Calculated properties

the reaction Ti(N(CH3)2)3(Cp)* → Ti(N(CH3)2)2(Cp)* + N(CH3)2* on Si-terminated TiSi(210) (axes b < c < a) / RPBE//rev-vdW-DF2 (remark: the reactant is unbound in this method, so this means little) / barrier height from the adsorbed reactant to the transition state 0.94 eV
the reaction SiH3N(C(CH3)(NCH(CH3)2))(CH(CH3)2)* → iPr-amd* + SiH3* on Co(0001), iPr-amd: N,N'-diisopropylacetamidinate / optB88-vdW//rev-vdW-DF2 (remark: the same calculation in rev-vdW-DF2 missed its lab check; a lower, chelated state may have been missed; the path may rise further; it probably has a faster way to split; only an estimate, as no saddle converged; further bonds break past the saddle) / barrier height from the adsorbed reactant to the transition state 0.35 eV
the reaction Cu(dmap)2* → Cu(CH3N(CH3)CH2CH(CH2)O)(dmap)* + H* on Al-terminated θ-CuAl2(001) precovered with 2.7 CH3CH(CH2)CH3 per nm², 1.83 nm² cell, dmap: 1-dimethylamino-2-propoxide / r2SCAN+rVV10//rev-vdW-DF2 (remark: the same calculation in rev-vdW-DF2 missed its lab check on clean surfaces' barriers; the surface itself rearranges; the layer rearranges into a higher form than its reference, and a lower one may exist; the search may have missed a lower arrangement of the layer) / barrier height from the adsorbed reactant to the transition state 2.04 eV
reaction Sc(acac)3* → Sc(acac)2* + acac* on Al/Sc-terminated Al3Sc(111) precovered with 3.4 C2H5 per nm², 2.03 nm² cell, acac: acetylacetonate / RPBE//rev-vdW-DF2 (remark: the layer rearranges into a higher form than its reference, and a lower one may exist; DFT didn't follow the whole path; the reactant is unbound in this method, so this means little) / barrier height from the adsorbed reactant to the transition state 0.41 eV
dissociation of adsorbed CH3CH2I into adsorbed C2H5 and I on Mo(110) at an EtCp precoverage of 2.3 nm⁻², A = 1.75 nm² / rev-vdW-DF2 (remark: this method missed its lab check on clean surfaces' barriers; the barrier may be too high, as the path starts above the reactants' lowest state; the barrier may be too low, as DFT didn't follow the whole path) / barrier height from the adsorbed reactant to the transition state 0.40 eV / activation energy of the reverse reaction from the separately adsorbed products 2.28 eV
reaction IrCl* → Ir* + Cl* on Al/Ir-terminated IrAl(110) precovered with 3.9 I per nm², A = 1.02 nm² / optB88-vdW//rev-vdW-DF2 (remark: the same calculation in rev-vdW-DF2 missed its lab check on clean surfaces' barriers) / barrier height from the adsorbed reactant to the transition state 0.51 eV / activation energy of the reverse reaction from the separately adsorbed products 0.26 eV / TS energy shift, covered minus clean surface, gas-referenced 0.15 eV
Ir(acac)(CO)2_ad → Ir(CH3C(O)CC(CH3)O)(CO)2_ad + H_ad on iridium (211) bearing 4.4 preadsorbed Al per nm², 1.82 nm² cell, acac: acetylacetonate / optB88-vdW//rev-vdW-DF2 (remark: the same calculation in rev-vdW-DF2 missed its lab check on clean surfaces' barriers; an adsorbed state may be short-lived; only an estimate, as no saddle converged) / barrier height from the adsorbed reactant to the transition state 0.31 eV
the reaction CH3CH2CH2C* → CH3CH2CHC* + H* on Ni/Si-terminated NiSi(010) (axes b < a < c) / r2SCAN+rVV10//rev-vdW-DF2 (remark: the same calculation in rev-vdW-DF2 missed its lab check) / barrier height from the adsorbed reactant to the transition state 0.57 eV
the reaction SiH3CH3* → SiH2CH3* + H* on Si-terminated Mo3Si(110) precovered with 8.9 Cl per nm², 1.35 nm² cell / optB88-vdW//rev-vdW-DF2 (remark: the same calculation in rev-vdW-DF2 missed its lab check on clean surfaces' barriers; the layer rearranges into a higher form than its reference, and a lower one may exist; only an estimate, as no saddle converged) / barrier height from the adsorbed reactant to the transition state 1.11 eV / activation energy of the reverse reaction from the separately adsorbed products 0.41 eV / transition-state level on the energy profile, with the gas-phase reactant as zero 0.85 eV
the reaction Rh(EtCp)(cod)* → Rh(cod)* + (EtCp)* on Rh(111) precovered with 1.3 (EtCp) per nm², 1.57 nm² cell, cod: 1,5-cyclooctadiene / rev-vdW-DF2 (remark: this method missed its lab check on clean surfaces' barriers; the path may rise further; only an estimate, as no saddle converged) / barrier height from the adsorbed reactant to the transition state 0.92 eV
reaction Co(tmeda)Cl2* → CoCl2* + tmeda* on Co/Si-terminated CoSi(100) precovered with 10.2 H per nm², 1.56 nm² cell, tmeda: tetramethylethylenediamine / r2SCAN+rVV10//rev-vdW-DF2 (remark: the same calculation in rev-vdW-DF2 missed its lab check on clean surfaces' barriers; the barrier may be too high, as the path starts above the reactants' lowest state; the energy of spin polarization is rev-vdW-DF2's; only an estimate, as no saddle converged; the slab's lower magnetic state isn't used) / barrier height from the adsorbed reactant to the transition state 1.10 eV / transition-state level on the energy profile, with the gas-phase reactant as zero 0.29 eV
reaction Ru(cymene)(tmm)* → Ru(cymene)* + tmm* on Ru(0001) precovered with 7.5 O per nm², 1.59 nm² cell, cymene: p-cymene, tmm: trimethylenemethane / r2SCAN+rVV10//rev-vdW-DF2 (remark: the same calculation in rev-vdW-DF2 missed its lab check on clean surfaces' barriers; only an estimate, as no saddle converged) / barrier height from the adsorbed reactant to the transition state 0.24 eV
bond scission in AlH(CH3)2* to give AlH(CH3)* and CH3* on the NiAl(110) slab terminated by Al and Ni and precovered with nickel at 22.4 atoms/nm², A = 0.94 nm² / rev-vdW-DF2 (remark: this method missed its lab check on clean surfaces' barriers; the surface itself rearranges; the program warned about an electronic state; the layer rearranges into a higher form than its reference, and a lower one may exist; an adsorbed state may be short-lived; it may split as it lands) / barrier height from the adsorbed reactant to the transition state 0.29 eV
reaction Rh(CH2CHCH2)(CO)2* → Rh(CO)2* + CH2CHCH2* on Si-terminated MnP-type RhSi(011) (axes b < a < c) precovered with 7.6 I per nm², A = 1.58 nm² / rev-vdW-DF2 (remark: this method missed its lab check on clean surfaces' barriers; an adsorbed state may be short-lived; the surface itself rearranges; the layer rearranges into a higher form than its reference, and a lower one may exist; only an estimate, as no saddle converged) / barrier height from the adsorbed reactant to the transition state 2.31 eV
surface reaction CHNH2_ads → NH2_ads + CH_ads on Ni2Al3(10-11), Al termination / r2SCAN+rVV10//rev-vdW-DF2 (remark: the same calculation in rev-vdW-DF2 missed its lab check) / barrier height from the adsorbed reactant to the transition state 0.79 eV
reaction Zr(N(CH3)2)3(Cp)* → Zr(N(CH3)2)3* + (Cp)* on Si-terminated ZrSi2(021) (axes c < a < b) / optB88-vdW//rev-vdW-DF2 (remark: the same calculation in rev-vdW-DF2 missed its lab check; the path may rise further; only an estimate, as no saddle converged) / barrier height from the adsorbed reactant to the transition state 1.01 eV / transition-state level on the energy profile, with the gas-phase reactant as zero -0.48 eV
HfHNF(ads) → HfHN(ads) + F(ads) on HfN(100) with mixed Hf/N termination / r2SCAN+rVV10//rev-vdW-DF2 (remark: the same calculation in rev-vdW-DF2 missed its lab check) / barrier height from the adsorbed reactant to the transition state 1.18 eV
PH3(ads) → PH2(ads) + H(ads) on RuAl(110) with mixed Al/Ru termination / rev-vdW-DF2 (remark: this method missed its lab check; the saddle is mainly another motion than the bond's breaking) / barrier height from the adsorbed reactant to the transition state 0.07 eV / transition-state level on the energy profile, with the gas-phase reactant as zero -1.66 eV
dissociation of SiCl2I2* into SiClI2* and Cl* on the Si-terminated HfSi(210) surface (lattice parameters b < c < a) / optB88-vdW//rev-vdW-DF2 (remark: the same calculation in rev-vdW-DF2 missed its lab check; a pose with a barely broken bond is lower; it probably has a faster way to split) / barrier height from the adsorbed reactant to the transition state 0.15 eV
the reaction SiH2I2* → SiH2I* + I* on Ru/Si-terminated CsCl-type RuSi(110) precovered with 5.1 I per nm², 0.97 nm² cell / RPBE//rev-vdW-DF2 (remark: the barrier may be too low, as DFT didn't follow the whole path; the reactant is unbound in this method, so this means little) / barrier height from the adsorbed reactant to the transition state 1.11 eV
decomposition of SiHI2* to SiI2* and H* on the Sc/Si-terminated (010) surface of ScSi indexed with c < a < b / rev-vdW-DF2 (remark: this method missed its lab check; only an estimate, as no saddle converged; a reactant or product has no intact minimum; further bonds break past the saddle) / barrier height from the adsorbed reactant to the transition state 0.32 eV
reaction Al(C2H5)2(MeCp)* → Al(C2H5)2* + (MeCp)* on Al-terminated D023-ZrAl3(110) / rev-vdW-DF2 (remark: this method missed its lab check; a reactant or product has no intact minimum) / barrier height from the adsorbed reactant to the transition state 0.24 eV / transition-state level on the energy profile, with the gas-phase reactant as zero -0.97 eV
surface reaction AlI3* → AlI2* + I* over Al-terminated Al3Ti(110) with a preadsorbed I density of 6.4 per nm², A = 1.4 nm² / RPBE//rev-vdW-DF2 (remark: the layer rearranges into a higher form than its reference, and a lower one may exist; an adsorbed state may be short-lived; it may split as it lands; the layer has a lower arrangement that the search missed; the surface itself rearranges; only an estimate, as no saddle converged; the reactant is unbound in this method, so this means little) / barrier height from the adsorbed reactant to the transition state 0.66 eV
the reaction Ti(N(CH3)2)3(Cp)* → Ti(CH3NCH2)(N(CH3)2)2(Cp)* + H* on N/Ti-terminated TiN(100) / optB88-vdW//rev-vdW-DF2 (remark: the same calculation in rev-vdW-DF2 missed its lab check; the barrier may be too low, as DFT didn't follow the whole path) / barrier height from the adsorbed reactant to the transition state 0.93 eV / transition-state level on the energy profile, with the gas-phase reactant as zero -0.45 eV
F atom transfer from adsorbed SiF2I to the Si-terminated Mo5Si3(110) surface, leaving SiFI* / RPBE//rev-vdW-DF2 / barrier height from the adsorbed reactant to the transition state 0.53 eV
the reaction Mo(NH3)(CO)5* → Mo(CO)5* + NH3* on Mo/N-terminated β-Mo2N(001) / RPBE//rev-vdW-DF2 (remark: only an estimate, as no saddle converged; further bonds break past the saddle) / barrier height from the adsorbed reactant to the transition state 0.77 eV
SiCl3I(ads) → SiCl3(ads) + I(ads) on CoSi2(110) with mixed Co/Si termination / RPBE//rev-vdW-DF2 (remark: the reactant is unbound in this method, so this means little) / barrier height from the adsorbed reactant to the transition state 0.60 eV
reaction Al(CH3CH(CH2)CH3)2(dmap)* → Al(CH3CH(CH2)CH3)2* + dmap* on Al/Cu-terminated η2-CuAl(001) (axes b < c < a), dmap: 1-dimethylamino-2-propoxide / RPBE//rev-vdW-DF2 (remark: the barrier may be far too high, as the path may not begin at the reactant's lowest pose) / barrier height from the adsorbed reactant to the transition state 1.30 eV / transition-state level on the energy profile, with the gas-phase reactant as zero 1.20 eV
F transfer from adsorbed SiF2I to the Mo/Si-terminated tetragonal MoSi2(110) surface to give SiFI* and F* / rev-vdW-DF2 (remark: this method missed its lab check) / barrier height from the adsorbed reactant to the transition state 0.93 eV
hydrogen loss from adsorbed Si3H8 (Si3H8* → SiH3SiHSiH3* + H*) on the Si-terminated C54-TiSi2(111) slab carrying 10.3 preadsorbed CH3/nm², A = 1.36 nm² / rev-vdW-DF2 (remark: this method missed its lab check on clean surfaces' barriers; the surface itself rearranges; it may split as it lands; the layer has a lower arrangement that the search missed; the layer rearranges into a lower form than its reference; may include a further rebuilding of the surface; the barrier may be too low, as DFT didn't follow the whole path) / barrier height from the adsorbed reactant to the transition state 1.65 eV
W(CH3)6* → W(CH2)(CH3)5* + H* on I-precovered, Si-terminated tetragonal WSi2(112) (4.8 I/nm²), A = 1.24 nm² / r2SCAN+rVV10//rev-vdW-DF2 (remark: the same calculation in rev-vdW-DF2 missed its lab check on clean surfaces' barriers; the surface itself rearranges; the layer rearranges into a higher form than its reference, and a lower one may exist; a lower path, on which other bonds change too, may exist; only an estimate, as no saddle converged) / barrier height from the adsorbed reactant to the transition state 2.51 eV / transition-state level on the energy profile, with the gas-phase reactant as zero 2.08 eV
the reaction Ni(CH2CHCH2)(Cp)* → Ni(Cp)* + CH2CHCH2* on Ni-terminated δ-Ni2Si(100) (axes b < a < c) precovered with 13.4 Si per nm², 1.05 nm² cell / optB88-vdW//rev-vdW-DF2 (remark: the same calculation in rev-vdW-DF2 missed its lab check on clean surfaces' barriers; the surface itself rearranges) / barrier height from the adsorbed reactant to the transition state 0.10 eV / transition-state level on the energy profile, with the gas-phase reactant as zero -2.23 eV